Q: What does HISS give for a Si vacancy with 3 N in place of 3 C beside it near the interface of nitrided SiO2 on the polar faces of 4H-SiC (3.2 Å into the 4H-SiC from interface 1, the Si face, (0001), of 4H-SiC against nitrided SiO2) (remark: one site in one model; shallow levels aren't counted)?
A: The thermodynamically stable charge state with E$_F$ at the 4H-SiC valence band maximum is 1 e and the q(E$_F$ = E$_C$), 4H-SiC is -1 e.

Task: estimate the PBEsol on rescaled r2SCAN geometries result for cleavage through a sheet of interstitial H in the (100) plane of cubic copper (Fm$\bar{3}$m) (3.92 H per nm² or 1 per 4 primitive cells of the plane, neutral cell, cut between atomic planes 1.79 Å apart) (remark: not checked against measurements).
Answer: rigid ΔW$_{sep}$ per H atom (doped minus pure crystal) -0.47 eV, σ$_{max}$ of the rigid traction–separation curve (estimated at the r²SCAN peak position) 22.9 GPa and relative change in peak traction compared with the pure crystal, estimated at the r2SCAN peak opening -8.0 %

Task: estimate the ωB97X-D3(BJ) result for the transition state of the gas-phase silylation SnCl2 + Si2Cl6 → Sn(SiCl3)Cl + SiCl4 (singlet path).
Answer: breaking tin–chlorine bond distance 2.87 Å, Mayer bond order of the breaking Sn–Cl bond 0.28, r_Si–Si (bond being broken) 2.68 Å, breaking Si···Si Mayer bond order 0.55, incipient Sn–Si bond distance 3.04 Å and MBO of the forming Sn–Si bond 0.24

Task: estimate the harmonic transition-state theory on r2SCAN+rVV10//rev-vdW-DF2 result for the surface reaction Mo(C$_6$H$_6$)(CO)$_3$(ads) → Mo(C$_6$H$_6$)(CO)$_2$(ads) + CO(ads) on Mo(110) at an initial CO coverage of 9.1 nm⁻² (1.75 nm² cell) (remark: the same calculation in rev-vdW-DF2 missed its lab check on clean surfaces' barriers; the barrier may be too high, as the path starts above the reactants' lowest state; any barrier to entering the layer is left out; may be too fast, as any rise to the separated fragments isn't counted).
Answer: log10 γ (reaction probability per gas-phase collision with the surface, no blocking by the layer, 300 °C) 0.0

Q: What does B3LYP-D4/C-PCM give for the Ti-N bond-breaking reaction in wet etching of an oxidized titanium nitride surface (modeled as the cluster TiF$_3$-NHTi(OH)$_3$) by aqueous HF (3 further explicit waters, etchant at 1 mol/L, a path on which the metal first binds the new group) (remark: this method missed its lab check; the metal has fewer neighbors than in many solids, so may react far more easily than its film; the metal may hold too few waters; ωB97M-V's barriers on metals are below measured ones; forms with a further bridge, which can be much lower, were left out)?
A: The Gibbs free energy increase at 25 °C between the two points that define the ωB97M-V barrier is 38.5 kJ mol⁻¹.

Q: What does r²SCAN give for non-polar orthorhombic (Pbcn) ZrO2 with S on 3.12% of the anion sites (stress-free, Zr32O62S2 cell) (remark: not checked against measurements)?
A: The shortest cell edge in the pseudocubic setting is 5.048 Å, the intermediate pseudo-cubic cell parameter is 5.245 Å and the longest pseudocubic lattice parameter is 5.708 Å.

Q: What does RPBE on r2SCAN geometries give for Mg diffusion by exchange with a vacancy in hexagonal niobium disilicide (P6$_2$22) (on Si's site, paired with a vacancy of Si, rich limits set by the pure elements or spontaneous vacancies, ignoring other compounds) (remark: the same calculation in r2SCAN missed its lab check; diffusion in real samples may be far faster)?
A: The activation energy for diffusion including vacancy formation in the niobium-rich limit is 2.24 eV and the activation energy for diffusion including vacancy formation in the silicon-rich limit is 3.03 eV.

Task: estimate the r2SCAN on HSE06 geometries result for Ru incorporated on the Ti sublattice in tetragonal STO (charge +2, spin 1, about C1 symmetry, nucleus: O with 1 Ru at 1.91 Å, 1 Ti at 2.09 Å and 3 Sr at 2.75 to 2.79 Å, 1.91 Å from the atom with the most spin) (remark: some of the distortion may be the host's own; in a test radical the isotropic part was over 25% off the all-electron value).
Answer: ¹⁷O Fermi contact term -9.90 MHz and anisotropic part b of the ¹⁷O hyperfine interaction (A∥ = a$_{iso}$ + 2b) 7.11 MHz

Q: What does BEEF-vdW on rescaled rev-vdW-DF2 geometries give for In at one N site 0.8 Å deep in the N-terminated ε-TaN(10$\bar{1}$1) slab (In relaxes off the site) (remark: the same calculation in rev-vdW-DF2 missed its lab check on pure metals)?
A: The E$_{sub}$(In_N) with μ_In = E(InH$_3$, g) − 3/2 E(H$_2$) and μ_N = E(NH$_3$, g) − 3/2 E(H$_2$) is -0.63 eV.

Q: What does PBEsol ΔSCF on r2SCAN+rVV10 geometries give for a C atom (in C2H6N; bonded to 3 H and N; one of 2 alike) of the adsorbed product of the step Zr(NMe2)4 → Zr(NMe2)3* + NMe2* on bare wurtzite ZnO(10-10) (coverage 0.75 per nm²) (remark: not checked against measurements; the product may have lower forms)?
A: The ΔE$_B$ C 1s relative to Zr(NMe2)4 in the gas phase, C with 3 H and N neighbours, averaged over 8 atoms is -0.67 eV.

Task: estimate the HSE06-D3(BJ)//r2SCAN+rVV10 result for the reaction AlCl3 → AlCl2* + Cl* (dissociative adsorption) on m-HfO$_2$($\bar{1}$11) surface, adsorbate-free (1.31 nm² cell) (remark: r2SCAN+rVV10 missed its lab check on barriers; a higher saddle may lie on the way; the saddle covers only a later part of the step).
Answer: E(TS) − E(adsorbed reactants) 0.39 eV and TS energy relative to isolated reactants -3.39 eV

Q: What does LAK with a full core hole on r2SCAN geometries give for an O atom (neighbours Zn at 1.90 Å (which has 4 O), Zn at 2.02 Å (4 O), In at 2.11 Å (6 O), In at 2.20 Å (6 O)) in In-Ga-Zn oxide (amorphous, 1:1:2 metal atomic ratio) (defect-free, quenched sample 7, 1 eV broadening, energy scale calibrated to ZnO's measured peak) (remark: not checked against measurements; a learned potential made the glass)?
A: The O K-edge σ$_{abs}$ at peak 1 of 2 is 0.94 Mb and the oxygen K-edge photoabsorption cross section at peak 2 of 2 is 1.00 Mb.